When TaIr2In [I4/mmm] is calculated with GGA-PBEsol, the intrinsic resistivity at 300 K is 26.6 μΩ·cm.
We ran r2SCAN+D3(BJ) on Pt3Se4Te2 [P3m1] (at 1 GPa) and found that its dilatation ΔV/V is -2.143 %.
We ran r²SCAN on Ti3Si [I4/mmm] (on the lattice of Ti3Ge) and found that its DOS near EF (about ±0.2 eV) is 0.826 states/eV per atom, its mean carrier speed at the Fermi energy is 2.779 10⁵ m/s, its polarization-averaged intraband plasma energy is 3.619 eV, its ωp (basal plane) is 3.864 eV, its unscreened plasma frequency along c is 3.069 eV and its orientationally averaged ρλ figure of merit is 13.05 10⁻¹⁶ Ω m².
When WSTe [R3m] (-0.5% biaxial strain in the (0001) plane) is calculated with r2SCAN+D3(BJ), the E(ε) − E(0) is 0.787 meV per atom and the avg. in-plane stress (+ = tension) is -1.129 GPa.
We ran r²SCAN on ScAlCO [R-3m] and found that its wavenumber of the lowest-lying optical phonon at the Brillouin zone centre (negative if imaginary) is 136.2 cm^-1.
When RhPd [P4/mmm] is calculated with r²SCAN, the intrinsic resistivity at 300 K is 8.4 μΩ·cm.
We ran GGA-PBEsol on XA-type Fe2CoSi (+1.5% biaxial strain in the (001) plane, other dimensions held) (remark: without LO-TO splitting) and found that its highest Γ-point phonon frequency is 322 cm^-1.
We ran r²SCAN on SrInGe [C2/m] and found that its electron-phonon interaction constant lambda is 0.308 and its electron mean free path (EMFP) at 300 K is 11.10 nm.
When MgNiO2 [P4/mmm] is calculated with MACE-MPA-0 (machine-learned potential), the mean atomic volume is 9.6 Å^3/atom.
When CoRh3O8 [R-3m] is calculated with HISS, the magnetization M is 0.33 μB/atom.
When W2AlGaS8 [Cm] (+4.5% shear strain between [010] and [100]) is calculated with PET-OMat-S (machine-learned potential) (remark: without LO-TO splitting), the highest Γ-point phonon frequency is 438 cm^-1.
We ran GGA-PBEsol on NaCuAl2Se4 [I-4] (remark: without LO-TO splitting) and found that its highest Γ-point phonon frequency is 361 cm^-1.